DFT results

We ran HSE06 on an N vacancy plus F close to the interface between Si3N4 and a polar face of GaN (N-face (000-1) GaN/a-Si3N4 interface 2, 1.4 Å into the Si3N4) (remark: one site in one model; not checked against measurements) and found that its F binding energy (positive if bound) relative to interstitial F 4.7 Å into amorphous Si3N4, Fermi level at the VBM of GaN is 5.18 eV, its binding energy of F relative to an interstitial F 4.7 Å into the amorphous Si3N4, EF at the GaN midgap (positive = bound) is 1.97 eV and its EB for F relative to F_i 4.7 Å into a-Si3N4 (EF at GaN CBM, EB > 0 bound) is 0.61 eV.